Within r2SCAN+U, LaCrP2O8 (P-3) (T = 300 K) is found to have an ω at 50% κ_ph accumulation of 116 cm-1 and an ω at 90% κ_ph accumulation of 363 cm-1.
PtN2Se2 (C2/m) was studied in r2SCAN+rVV10, where its average self-force constant of Pt equals 315 N/m, its average self-force constant of N equals 794 N/m and its average self-force constant of Se equals 160 N/m.
PtSrGeO5 (C2/c) was studied in r2SCAN with spin–orbit coupling (remark: The undoped crystal's own electrons and holes change the coefficient by 10 μV/K or more up to 10¹⁹ per cm³ at 600 K and up to 10²⁰ at 900 K, and the second set's often at heavier doping and lower temperature too. Those values, of which some even have their sign reversed, hang on the gap, and on giving electrons and holes the same relaxation time. r2SCAN usually makes a gap too narrow. HSE06 gives these bands a gap of 1.90 eV), where its intrinsic electrical conductivity in the most conductive direction divided by the relaxation time at 600 K equals 0.042 ×10¹⁸ per Ω m s, its intrinsic electrical conductivity in the most conductive direction divided by the relaxation time at 900 K equals 0.48 ×10¹⁸ per Ω m s, its intrinsic conductivity per relaxation time σ/τ at 600 K along the second most conductive axis equals 0.031 ×10¹⁸ per Ω m s, its intrinsic conductivity per relaxation time σ/τ at 900 K along the second most conductive axis equals 0.34 ×10¹⁸ per Ω m s, its smallest eigenvalue of the σ/τ tensor at zero doping and 600 K equals 0.029 ×10¹⁸ per Ω m s and its smallest eigenvalue of the σ/τ tensor at zero doping and 900 K equals 0.31 ×10¹⁸ per Ω m s.
Within r2SCAN+rVV10, Cd3HgTe4 (P-4m2) (T = 300 K) is found to have a phononic part of the thermal conductivity for heat flow along the crystallographic a axis of 1.1 W/(m·K), a LTC along the b-axis of 1.1 W/(m·K) and a κ_ph ∥ c of 0.84 W/(m·K).